{"compound": "Ga3AlO3", "space_group": "P21/c", "method": "r2SCAN", "mean atomic volume [Å3/atom]": 13.5}
{"compound": "LiFe(SO4)F", "space_group": "P-1", "method": "r²SCAN+U", "shear modulus μ [GPa]": 34, "Young's modulus E [GPa]": 89}
{"compound": "Cu2Se3", "space_group": "Fdd2", "method": "r²SCAN+DMFT at 600 K with a fixed double counting", "smaller of the magnetic-ion shares of the valence and conduction band edge states in DMFT, taken as 0 when no gap exists or a wide band sets it [%]": 0.00}
{"compound": "W3Be4B4", "space_group": "I4/mmm", "method": "r2SCAN", "shear modulus μ [GPa]": 186, "Young's modulus E [GPa]": 450}